[r2SCAN] Re₇MnB₁₆ (P6̄m2): total magnetic moment per atom = 0.00 μB per atom
[r2SCAN] Y₇Cr₈O₂₄ (Cm) (remark: the magnetic order is undecided): total magnetic moment per atom = 0.23 μB per atom
[r2SCAN] Ni2ZnGe3 (Pn-3m): total magnetic moment per atom = 0.00 μB per atom
[r²SCAN+rVV10] Na₂ZnSiTe₄ (I4̄2m): total magnetic moment per atom = 0.00 μB per atom
[r2SCAN] CaAl₃ (Cmcm): total magnetic moment per atom = 0.00 μB per atom
[r2SCAN] Ni7CuSi4 (P-62m): total magnetic moment per atom = 0.00 μB per atom
[HSE06] SnMo₂O₈ (P3̄m1): total magnetic moment per atom = 0.00 μB per atom
[r²SCAN+rVV10] Ta₆Ni₃₀Cu₆TlTe₆ (Cmmm): total magnetic moment per atom = 0.00 μB per atom